formula	space group	system	method	calculated band gap [eV]
AsLaRu₂Si	I4mm	under 2 GPa pressure	MS-PBEl	0.00